{"compound": "H₂ adsorbed on silicon (100)-(2×1) terminated with one H per dimer atom", "system": "undissociated, 0.85 molecules/nm²", "method": "r²SCAN+rVV10", "remark": "not checked against measurements", "E_ad (negative values indicate attraction to the surface) [eV]": -0.04}
{"compound": "SiH(NMe2)3 adsorbed on bare rutile SnO2(110)", "system": "coverage 0.78 per nm², intact", "method": "ωB97M-V//r²SCAN+rVV10", "remark": "not checked against measurements; depends on the slab's thickness; at best metastable, as a reacted form is lower in r2SCAN+rVV10", "E_ad (negative values indicate attraction to the surface) [eV]": -2.74}
{"compound": "tricarbonyl(2,3-dimethylbutadiene)ruthenium adsorbed on bare W(110)", "system": "coverage 0.88 per nm², intact", "method": "r²SCAN+rVV10", "remark": "this method missed its lab check; at best metastable, as a reacted form is lower in r2SCAN+rVV10", "E_ad (negative values indicate attraction to the surface) [eV]": -5.74}
{"compound": "SiH₂I₂ on unpassivated NiAl(110)", "system": "undissociated, 1.08 molecules/nm²", "method": "r²SCAN+rVV10", "remark": "this method missed its lab check; partly dissociated, with a bond stretched by over 18%", "E_ad (negative values indicate attraction to the surface) [eV]": -2.18}
{"compound": "CO adsorbate on the Co/Si-terminated CoSi(100) facet", "method": "r²SCAN+rVV10//rev-vdW-DF2", "remark": "the same calculation in rev-vdW-DF2 missed its lab check; the slab's lower magnetic state isn't used", "adsorption energy, with more negative values meaning stronger binding [eV]": -2.26, "ΔE_f (vs. CH₄(g), H₂O(g), H₂(g)) [eV]": 0.81}
{"compound": "HCl on dehydrated amorphous SiO₂ with strained, exposed Si and 1.4 free OH/nm²", "system": "undissociated, 0.69 molecules/nm²", "method": "ωB97M-V//r²SCAN+rVV10", "remark": "the same calculation in r2SCAN+rVV10 missed its lab check; one small patch, and a learned potential made the glass; the surface is metastable, as it has a lower form", "E_ad (negative values indicate attraction to the surface) [eV]": -0.41}
{"compound": "HfF₄ adsorbate on (2×1)-reconstructed diamond(100) terminated by one H per surface dimer atom", "system": "undissociated, 0.99 molecules/nm²", "method": "RPBE-D3//r²SCAN+rVV10", "remark": "not checked against measurements", "E_ad (negative values indicate attraction to the surface) [eV]": -0.28}
{"compound": "HCl adsorption complex on O-terminated TiN(111), with the O overlayer continuing the N sublattice at 1 ML and one third of its atoms bonded to H", "system": "undissociated, 1.08 molecules/nm²", "method": "r²SCAN+rVV10", "remark": "not checked against measurements; an idealized termination", "E_ad (negative values indicate attraction to the surface) [eV]": -0.58}
{"compound": "octafluorocyclobutane adsorbed on bare bixbyite Y2O3(111)", "system": "undissociated, 0.52 molecules/nm²", "method": "RPBE-D3//r²SCAN+rVV10", "remark": "not checked against measurements", "E_ad (negative values indicate attraction to the surface) [eV]": -0.33}
{"compound": "SiMe4 adsorbed on hydroxylated monoclinic HfO2(-111), with 2.3 terminal OH and 2.3 bridging OH per nm²", "system": "undissociated, 0.76 molecules/nm²", "method": "ωB97M-V//r²SCAN+rVV10", "remark": "not checked against measurements", "E_ad (negative values indicate attraction to the surface) [eV]": -0.71}
{"compound": "EtCOOH adsorbed on bare Mo(110)", "system": "coverage 0.89 per nm², intact", "method": "vdW-DF2", "remark": "the same calculation in r2SCAN+rVV10 missed its lab check", "E_ad (negative values indicate attraction to the surface) [eV]": -1.22}
{"compound": "HF adsorbed on the clean Pd(111) surface", "system": "undissociated, 0.95 molecules/nm²", "method": "r²SCAN+rVV10", "remark": "this method missed its lab check", "E_ad (negative values indicate attraction to the surface) [eV]": -0.27}
{"compound": "H₂Se adsorbed on the Ir(111)(2×2)-O surface with O in fcc hollows at 1/4 ML", "system": "undissociated, 0.98 molecules/nm²", "method": "r²SCAN+rVV10", "remark": "not checked against measurements", "E_ad (negative values indicate attraction to the surface) [eV]": -1.55}
{"compound": "NH3 adsorbed on Ru(0001) precovered with 1.3 PhEt per nm²", "system": "1.59 nm² cell, PhEt: ethylbenzene", "method": "rev-vdW-DF2", "remark": "this method missed its lab check on clean surfaces", "adsorption energy, with more negative values meaning stronger binding [eV]": -0.99}
{"compound": "Si3H8 adsorbed on Si-terminated hexagonal MoSi2(10-11)", "method": "optB88-vdW//rev-vdW-DF2", "remark": "the same calculation in rev-vdW-DF2 missed its lab check", "adsorption energy, with more negative values meaning stronger binding [eV]": -0.62, "formation energy w.r.t. SiH₄(g) + H₂(g) [eV]": -0.43}
{"compound": "Hf(NEtMe)4 adsorbed on fluorinated monoclinic ZrO2(-111), with 18.0 F per nm²", "system": "coverage 0.75 per nm², intact", "method": "HSE06-D3//r²SCAN+rVV10", "remark": "not checked against measurements; partly dissociated, with a bond stretched by over 18%; the surface is metastable, as it has a lower form; a bond of the surface opens", "E_ad (negative values indicate attraction to the surface) [eV]": -1.71}